Computed values

[HSE06 on r2SCAN geometries] InGaZnO4 (amorphous, low density, 5.24 g/cm³), In atom (with a share of the trapped electrons; neighbours O at 2.13, 2.15 and 2.17 Å; nearest metal Zn at 2.71 Å; 2.02 Å from the defect) at an O vacancy holding one H (charge -1; as H on metal; the missing O was bonded to 2 In, 1 Ga and 1 Zn; nearest metals Zn at 1.8 Å, Ga at 1.9 Å, In at 2.0 Å, In at 2.6 Å and In at 3.8 Å) (remark: such values missed their lab check, which had only other elements; a learned potential made the glass; it may ionize in a larger cell; metals trap two of the electrons, and in HSE06 such forms are almost never as stable as charge +1): quadrupole coupling C_Q of ¹¹⁵In = -193 MHz, field-gradient asymmetry η = 0.78